Computed values

| Formula | Case | Theory | Remark | σ$_n$ (direct multiphonon, 300 K, q = +1) [cm²] |
|---|---|---|---|---|
| baddeleyite-type HfO$_2$ | Ru$_\text{i}$, total spin moment of 1 μB in the +1 charge state and 0 μB in the 0 charge state | DD-r²SCAN + one-dimensional multiphonon theory with HSE06 coupling | other routes probably dominate; such values missed their lab check badly, and real capture can be far faster | 2.7e-18 |